DFT-LDA predicts that the (110) facet of CsCl-type AgLi (slab thickness = 13.4 Å) (remark: doubtful) has a near-Fermi-level density of states (DOS, window half-width ≈ 0.2 eV) of 0.319 states/eV per atom.

GGA-PBEsol gives the (010) surface of NaLiGa8 (C2/m) (4.2 Å film) (remark: doubtful) a near-Fermi-level density of states (DOS, window half-width ≈ 0.2 eV) of 0.197 states/eV per atom.

DFT-LDA gives the (100) surface of WGeSi (I4mm) (6.6 Å film) a near-Fermi-level density of states (DOS, window half-width ≈ 0.2 eV) of 0.760 states/eV per atom.

GGA-PBEsol gives Ni4Pd (R-3m, #166) a near-Fermi-level density of states (DOS, window half-width ≈ 0.2 eV) of 1.629 states/eV per atom, an electron spin polarization in an energy window around EF of -76.87 % and a largest on-site spin moment of 0.716 μB.

r²SCAN gives the (100) facet of HfWO4 (Pmmm, #47) (slab thickness = 7.6 Å) a near-Fermi-level density of states (DOS, window half-width ≈ 0.2 eV) of 0.190 states/eV per atom.

PBE+D3(BJ) gives a two-dimensional (2D) nanosheet of TaSTe (R3m, #160) (number of layers: 5) a near-Fermi-level density of states (DOS, window half-width ≈ 0.2 eV) of 0.730 states/eV per atom.

GGA-PBEsol predicts that the (100) facet of MgCuS2 (C2/m, #12) (slab thickness = 13.3 Å) has a near-Fermi-level density of states (DOS, window half-width ≈ 0.2 eV) of 0.441 states/eV per atom.

revPBE predicts that the (110) facet of VTi2C2N (I4mm, #107) (slab thickness = 8.4 Å) has a near-Fermi-level density of states (DOS, window half-width ≈ 0.2 eV) of 0.346 states/eV per atom.